ZB AsGa, defect pair of oxygen at the arsenic position and tin at the gallium position, charge +1, spin 1/2, about C3v symmetry, nucleus: As with 4 Ga at 2.45 to 2.46 Å, 6.26 Å from the atom with the most spin, mean of 3 alike
functional: DD-PBE0 on HSE06 geometries
remark: this charge is never the stable one; the isotropic part lacks core polarization
isotropic ⁷⁵As hyperfine coupling a: 19.9 MHz
axial ⁷⁵As hyperfine coupling b (A∥ = a + 2b): 8.11 MHz